Simulation summary

According to r2SCAN+rVV10, the etch step *GaF2 + F2(g) → *GaF2-F + F (on 1 P), where F is shared with Ga (F2 splitting its F-F bond; once the site has reacted with 2 F2) on clean GaP(110) (1.25 nm² cell) (remark: the molecule first splits at other atoms; the saddle covers only a later part of the step; charges from the smooth valence density) has an AIM atomic charge of the reacting Ga at the TS geometry of 1.68 e and an AIM atomic charge of the reacting P at the TS geometry of 0.28 e.